First-principles data

With r2SCAN ΔSCF, we obtain for an O atom (neighbours Ga at 1.84 Å (which has 4 O), Ga at 1.89 Å (4 O), In at 2.25 Å (4 O), Zn at 2.44 Å (4 O); 2.61 Å from the defect) at an O vacancy holding two H (charge 0; as two H on metals; the missing O was bonded to 2 In and 1 Zn; nearest metals In at 2.1 Å, In at 2.5 Å, Zn at 2.5 Å, Zn at 2.6 Å and Zn at 3.7 Å) in low-density amorphous structure of InGaZnO4 at 4.75 grams per cubic centimetre (remark: not checked against measurements; a learned potential made the glass) an O 1s core-level binding energy shift relative to the O average in the defect-free film of 0.03 eV.